First-principles data

According to r2SCAN+rVV10, 1-octanethiol adsorbed on methylated amorphous SiO2 as a model for SiOCH, with 2.8 Si–CH3 nm⁻² and 1.4 OH nm⁻² (2.90 nm² surface unit cell) (remark: one patch of a glass that a learned potential made; the slab may have a lower form) has a closest approach of the molecule's S to any surface H atom of 2.23 Å and an adsorbate net charge from Bader analysis of 0.05 e.